Simulation summary

When interstitial H near the interface of amorphous HfO2 on amorphous In2O3 (5.4 Å into the amorphous HfO2 from interface 2, bonded to 1 O at charge +1, bonded to 2 Hf at charge -1) is calculated with r2SCAN (remark: one site in one model; shallow levels aren't counted), the equilibrium charge state over the entire bandgap of amorphous In<sub>2</sub>O<sub>3</sub> is 1 e.